Calculated properties

A vacancy–Sr defect pair (VO–SrHf) in monoclinic hafnium dioxide (charge -1, spin 1/2, on the O site with 3 Hf at a mean 2.08 Å, about C1 symmetry, nucleus: Hf with 6 O at 2.05 to 2.18 Å, with the most spin) was studied in r²SCAN on HSE06 geometries (remark: hardly checked against measurements for such a metal; the orbital term is left out, and may be large; the isotropic part lacks core polarization), where its A_iso(¹⁷⁷Hf) equals 228 MHz and its dipolar ¹⁷⁷Hf hyperfine coupling constant T (A∥ = a_iso + 2T) equals 13.6 MHz.